Calculated properties

We ran r2SCAN+rVV10 on amorphous Hf58Si27Al15 oxide (remark: a learned potential made the glass) and found that its amorphous limit of thermal conductivity (Cahill–Pohl) at 300 K is 0.92 W/mK, its Cahill-Pohl minimum thermal conductivity at high temperature is 1.0 W/mK, its speed of sound (longitudinal) is 4.79 km/s and its transverse sound velocity is 2.59 km/s.

We ran r2SCAN+rVV10 on a-Te₃₃.₃₃O₆₆.₆₇ (remark: a learned potential made the glass) and found that its amorphous limit of thermal conductivity (Cahill–Pohl) at 300 K is 0.57 W/mK, its Cahill-Pohl minimum thermal conductivity at high temperature is 0.59 W/mK, its speed of sound (longitudinal) is 3.15 km/s and its transverse sound velocity is 1.77 km/s.